DFT results

the aqueous oxidation of the Si-Ge bond of Si(GeH3)(OH)2-GeH3 (a cluster model of SiGe) by Cl2, 3 further explicit waters, etchant at 1 mol/L, one-step oxidation by PBE0-D3(BJ)/SMD//B3LYP-D4 (remark: this method missed its lab check; ωB97M-V's barriers for Ge and SiGe are far above those from measured etch rates) => ΔG‡(25 °C, largest rise from reactants or any earlier minimum) 54.2 kJ mol⁻¹, log₁₀(k_TST/s⁻¹) per bond (25 °C, [etchant] = 1 M) 3.3
O vacancy near the interfaces of ZrO₂ over SiO₂ on Si(001), in a-SiO₂, 2.2 Å from the Si(001)/SiO₂ interface (top Si face, interface 1), site bonded to 2 Si by HISS (remark: one site in one model; shallow levels aren't counted) => stable defect charge state q from VBM to CBM of Si 0.00 e
H₂Se on Si(100)-(2×1) where every dimer carries one OH on one atom and one H on the other, the OH always on the same side of the row, associative (non-dissociative) adsorption at 0.85 nm⁻² by RPBE-D3//r2SCAN+rVV10 (remark: not checked against measurements) => ΔE_ads (negative means binding) -0.38 eV
GaAs (F-43m) with C on 1.56% of the As sites (3.4×10²⁰ cm⁻³), periodic array of neutral dopants, at the undoped r2SCAN lattice, no spin-orbit coupling by LAK on r2SCAN geometries (remark: not checked against measurements) => L-valley energy relative to the conduction band minimum in the undoped host 0.271 eV, change with doping in the height of the L valley above the conduction band edge 0.093 eV